{"formula": "C14H18Fe", "sg": "P-1", "xc": "r2SCAN+rVV10", "density of states effective mass for electrons [m0]": 11, "conduction-band effective DOS at room temperature [per cm³]": 8.9e+20, "separation between the lowest conduction band and the next one of the same spin [eV]": 0.26, "energy offset to the CBM of the other spin channel [eV]": 0.11, "hole density-of-states effective mass [m0]": 12, "valence band effective density of states Nv at room temperature [per cm³]": 1e+21}
{"formula": "AcNiSn2", "sg": "Cmcm", "xc": "r2SCAN", "principal EFG component Vzz at the Ac site [×10²¹ V/m²]": 8.10, "electric field gradient asymmetry η at the actinium nucleus": 0.92, "principal EFG component Vzz at the Ni site [×10²¹ V/m²]": -1.42, "electric field gradient asymmetry η at the nickel nucleus": 0.36, "Ni NQCC (absolute value) [MHz]": 5.56, "highest ν_NQR(Ni) [MHz]": 2.84}
{"formula": "CuGa3Gd2", "sg": "P3m1", "case": "155Gd Mössbauer effect", "xc": "r2SCAN", "average Mössbauer isomer shift (IS) referenced to a source in a matrix of SmPd3 [mm/s]": 0.45}
{"formula": "Ag5In5Sr2", "sg": "Pmmm", "xc": "r2SCAN", "mean atomic volume [Å^3/atom]": 23.9}
{"formula": "LaPu2Te6Tl3", "sg": "C2/m", "xc": "HSE06", "calculated minimum vertical gap between the valence and conduction bands [eV]": 1.38}
{"formula": "I4PdSn", "sg": "C2/c", "case": "119Sn Mössbauer effect", "xc": "r2SCAN+rVV10", "Sn isomer shift δ (vs. CaSnO3 or SnO2) [mm/s]": 3.86, "Sn quadrupole splitting [mm/s]": -0.39, "principal EFG component Vzz at the Sn site [×10²¹ V/m²]": 4.60, "electric field gradient asymmetry η at the tin nucleus": 0.42}
{"formula": "Bi2K3NpS6", "sg": "C2/m", "xc": "r2SCAN+rVV10", "magnitude of the Np spin magnetic moment with spin-orbit coupling [Bohr magnetons]": 3.50}
{"formula": "Rb4VTe4", "sg": "P42/nmc", "xc": "r2SCAN+rVV10", "hole effective mass mh* in the (001) plane [m0]": 9.8, "m*h,∥c [m0]": 8.2}
{"formula": "Pd2Sb2Y", "sg": "P4/nmm", "xc": "r2SCAN", "Y 4d electron count per atom (filled states)": 2.0, "centroid of the occupied Y 4d PDOS (EF = 0) [eV]": -2.38, "Pd 4d electron count per atom (filled states)": 9.4, "centroid of the occupied Pd 4d PDOS (EF = 0) [eV]": -3.53, "Sb 5s electron count per atom (filled states)": 1.6, "centroid of the occupied Sb 5s PDOS (EF = 0) [eV]": -9.96}
{"formula": "CuRuSc2", "sg": "P4/mmm", "xc": "r2SCAN", "average imaginary part of the interband relative permittivity (800–2500 nm)": 26}
{"formula": "C8H18N2NiP2S2", "sg": "P2_1/c", "xc": "r2SCAN+rVV10", "me* at 2° from c [m0]": 4.8, "electron mass parallel to the b-axis [m0]": 24, "electron mass in a direction 2° away from the perpendicular to the b–c plane [m0]": 33}
{"formula": "Ge2NiTb3", "sg": "Pnma", "xc": "r2SCAN", "B0 [GPa]": 81}
{"formula": "PRhRu", "sg": "F-43m", "xc": "r2SCAN", "reflectance (λ = 450 nm) [%]": 49, "reflectance (λ = 550 nm) [%]": 48, "reflectance (λ = 633 nm) [%]": 52, "reflectance (λ = 650 nm) [%]": 53}
{"formula": "LaY2Pd9", "sg": "P4/mmm", "xc": "r2SCAN", "nearest-neighbour bond length d(Y–Pd) [Å]": 2.88, "shortest Pd–Pd distance [Å]": 2.89, "nearest-neighbour bond length d(La–Pd) [Å]": 2.92}
{"formula": "AgFeLa2N", "sg": "P4/mmm", "xc": "r2SCAN", "reflectance (λ = 450 nm) [%]": 44, "reflectance (λ = 550 nm) [%]": 48, "reflectance (λ = 633 nm) [%]": 46, "reflectance (λ = 650 nm) [%]": 45}
{"formula": "MgSc2Zr", "sg": "P4mm", "xc": "r2SCAN", "intraband plasma frequency [eV]": 1.95, "Fermi velocity vF (rms) [×10⁵ m/s]": 2.74, "figure of merit ρ0λ [×10⁻¹⁶ Ω m²]": 38.1, "ħω_p,min [eV]": 0.36, "ħω_p (max) [eV]": 2.38, "ρ × λ (best axis) [×10⁻¹⁶ Ω m²]": 25.7}